First-principles data

Crystal  Symmetry  Functional  Result
Sc6BiP2S3  C2/m  r2SCAN  average QTAIM charge of Sc 1.65 e; average QTAIM charge of Bi -1.42 e; average QTAIM charge of P -1.91 e; average QTAIM charge of S -1.55 e
Zr$_{5}$Zn$_{2}$Bi  I4/mcm  r2SCAN  average QTAIM charge of Zr 0.98 e; average QTAIM charge of Zn -1.57 e; average QTAIM charge of Bi -1.78 e